Calculated properties

Formula & Space group & System & Functional & Remark & Result & observed \\
\hline
MnVAs2 & P-3m1 & - & LAK & - & density of electronic states g(E) within roughly 0.2 eV on either side of the Fermi level 0.577 states/eV per atom; ⟨v$_F$⟩ 3.258 10⁵ m/s; spin polarization near the Fermi level 8.01 %; maximum local spin moment 3.275 μB & - \\
orthorhombic lithium iron nitride & No. 72 & - & RPBE & - & density of electronic states g(E) within roughly 0.4 eV on either side of the Fermi level 0.378 states/eV per atom; spin polarization near the Fermi level -35.40 %; maximum local spin moment 0.839 μB & - \\
trigonal Sc$_2$Ge$_2$O$_5$ & No. 164 & - & rVV10 & - & mean atomic volume 13 Å3/atom & - \\
tetragonal SrCaHf$_2$O$_6$ & No. 123 & - & r2SCAN & - & theoretical energy gap 4.3 eV & - \\
Sb2Te3 & Pnma & -2.4% uniaxial strain along [001] & PBE+D3(BJ) & - & theoretical E$_g$ (direct) 0.293 eV & - \\
cubic SnZn$_3$Hf$_4$O$_{12}$ & No. 204 & - & HSE06@PBE & - & theoretical energy gap 4.8 eV & - \\
Bi2Te3 & R-3m & -1% biaxial strain in the (0001) plane & PBE+D3 & - & theoretical E$_g$ (direct) 0.307 eV & unstrained Bi2Te3 (R-3m): smallest direct gap = 0.18 eV \\
monoclinic Fe$_2$RuNi & No. 10 & on the lattice of Fe2CoNi & PBEsol & - & theoretical energy gap 0.0 eV & - \\
monoclinic Ag$_3$CuNi$_2$Sn$_2$ & No. 6 & - & r2SCAN & - & lattice parameter a 5.152 Å; cell parameter along the b axis 4.442 Å; length of lattice vector c 5.573 Å; D$_{calc}$ 9.664 g/cc; mean NN distance 2.669 Å; angle β between the conventional lattice vectors a and c 91.64 ° & - \\
MnCuF4 & Cmmm & - & PBEsol & - & D$_{calc}$ 4.553 g/cc; mean NN distance 1.979 Å; lattice parameter a 6.630 Å; cell parameter along the b axis 6.684 Å; length of lattice vector c 3.201 Å; average of the 6 shortest interatomic distances from the Cu site 2.081 Å & - \\
trigonal Cu$_2$ScGaO$_4$ & No. 164 & - & PBE & doubtful & directional harmonic mean hole mass ⟨1/m$_h$*⟩⁻¹ 1.307 m_e; C$_{33}$ 391.4 GPa & - \\
ordered In$_{0.5}$Ga$_{0.5}$Se & - & free-standing 2D crystal & HSE03 & doubtful & ionisation energy 6.4 eV & - \\